Calculated properties

When a Hf atom (bonded to 6 O at 1.97 to 2.38 Å; 3.5 Å into the amorphous Hf0.5Zr0.5O2 from the SiO2/Hf0.5Zr0.5O2 interface nearest the channel's lower face) in a stack of Hf0.5Zr0.5O2/SiO2 gate stack on Si(001) is calculated with HSE06 ΔSCF (remark: atoms' shifts narrowly missed their lab check; one small model of the interface; a final state kept from drawing electrons into an empty level; the frozen core made Hf's shifts 21% too large in test molecules), the Hf 4f BE shift (reference: mean peak position inside the amorphous Hf0.5Zr0.5O2 film) is 0.15 eV. When the formation of CH3N(CH3)SiH2SiHF2 from SiH3N(CH3)2 and SiF2 via gas-phase insertion is calculated with transition-state theory with Eckart tunneling on PBE0-D3(BJ)//ωB97X-D3(BJ) (remark: the same calculation in ωB97M-V missed its lab check on rates; may be far slower at low pressure), the log₁₀ of the rate coefficient in cm³ molecule⁻¹ s⁻¹ at 100 °C in the high-pressure limit is -21.4, the log₁₀ of the rate coefficient in cm³ molecule⁻¹ s⁻¹ at 200 °C in the high-pressure limit is -20.1, the log₁₀ of the rate coefficient in cm³ molecule⁻¹ s⁻¹ at 300 °C in the high-pressure limit is -19.1 and the log₁₀ of the rate coefficient in cm³ molecule⁻¹ s⁻¹ at 400 °C in the high-pressure limit is -18.5. When formation of the Cl⁺ fragment ion from gaseous NiCl(NH2)⁺ by neutral loss of Ni(NH2) is calculated with ωB97M-V//ωB97X-D3(BJ) (remark: not checked against measurements; a ground state's spin is unsure; spin-contaminated), the D(0 K) is 7.69 eV. We ran PBEsol on HSE06 geometries on Vac(Zn)-H(i) in B4 ZnO (charge 0, spin 1/2, about C1 symmetry) and found that its total spin population on the H atoms is 0.00 electrons, its total spin population on the O atoms is 0.85 electrons and its total spin population on the Zn atoms is 0.15 electrons. When B(OEt)3 adsorbed on hydroxylated α-Al2O3(0001), with 15.3 bridging OH per nm² (coverage 0.73 per nm², intact) is calculated with r2SCAN+rVV10 (remark: not checked against measurements), the electronic adsorption energy ΔE_ads, exothermic negative is -1.02 eV. We ran transition-state theory on rev-vdW-DF2//r2SCAN+rVV10 on the reaction EtSH → C2H5S* + H* (by C-H scission; EtSH = ethanethiol) on bare Mo(110) surface (1.12 nm² cell, gas at 10 Pa) (remark: this method missed its lab check on sticking probabilities; with estimated vibrations) and found that its log10 of the rate constant from the adsorbed state in s⁻¹ at 250 °C is 7.1. We ran rev-vdW-DF2 on AlCl* → Al* + Cl* on Al-terminated Al3Ti(110) and found that its Al–Cl distance in the transition state, breaking bond is 2.77 Å, its magnitude of the TS imaginary frequency with the slab atoms held fixed is 65 cm-1, its Q_ads^TS (Bader, net) is -0.61 e and its zero-point energy correction to the forward activation energy is -0.02 eV. We ran PBE0-D3(BJ)//ωB97X-D3(BJ) on gaseous SnH3(NMe2) (name: (dimethylamido)trihydridotin) (remark: not checked against measurements; the ion is at best metastable) and found that its adiabatic electron affinity (EA_a) is -0.10 eV and its vertical detachment energy of the anion is 1.23 eV.